DFT results

With r2SCAN meta-GGA, we obtain for trigonal WVN2 [P3m1, No. 156] a density of states within about 0.2 eV of the Fermi energy of 0.626 states/eV per atom and a ⟨v_F⟩ of 2.560 10⁵ m/s.

Calculations on trigonal In2AlP2Sb [P3m1, No. 156] with DFT (PBE) (remark: doubtful) yield a density of states within about 0.2 eV of the Fermi energy of 0.043 states/eV per atom.

Calculations on tetragonal Ti2AlCu [P4mm, No. 99] with AM05 yield a density of states within about 0.2 eV of the Fermi energy of 0.772 states/eV per atom and a ⟨v_F⟩ of 2.565 10⁵ m/s.

Calculations on hexagonal MnMoN2 [P-6m2, No. 187] (keeping the WMoN2 lattice) with DFT (PBEsol) yield a density of states within about 0.2 eV of the Fermi energy of 0.706 states/eV per atom, a ⟨v_F⟩ of 1.662 10⁵ m/s, a spin polarization near the Fermi level of 27.02 % and a largest atomic spin magnetic moment of 3.314 Bohr magnetons.

Calculations on post-perovskite NaCoF3 with DFT (PBE) yield a density of states within about 0.2 eV of the Fermi energy of 1.057 states/eV per atom, a spin polarization near the Fermi level of -100 % and a largest atomic spin magnetic moment of 2.676 Bohr magnetons. Measurements on NaCoF3 (Pnma) find an ordered moment of 3.4 μB (for Co, 4.2 K).

With r2SCAN meta-GGA, we obtain for monoclinic Pt3Ni3Ge2Si [Pm, No. 6] (under biaxial strain of -4.5% in the (001) plane, other dimensions fixed) a density of states within about 0.2 eV of the Fermi energy of 0.215 states/eV per atom.

With DFT (PBE), we obtain for ZrGa2-type TiAl2 a density of states within about 0.2 eV of the Fermi energy of 0.433 states/eV per atom.

Calculations on monoclinic TaW3Ag [Cm, No. 8] (under 7.5 GPa) with SCAN yield a density of states within about 0.2 eV of the Fermi energy of 0.593 states/eV per atom.